First-principles data

Compound	Space group	Case	Method	Remark	Initial-state Zr 3d core-level binding energy shift relative to the pristine crystal for an atom 3.1 Å from the defect center [eV]	Initial-state Zr 3d core-level binding energy shift relative to the pristine crystal for an atom 4.2 Å from the defect center [eV]
monoclinic ZrO2	P21/c	Ca_Zr–Ti_Zr complex, charge -2	r2SCAN	such values missed their lab check, which had only other elements	-0.32	-0.50